- MoCu₂ in I4/mmm, No. 139: WC calculated E_g 0.00 eV
- Ta₂WGe₂ in P4/mbm, No. 127, (001)-plane biaxial strain: +1.5%: HSE06 calculated E_g 0.00 eV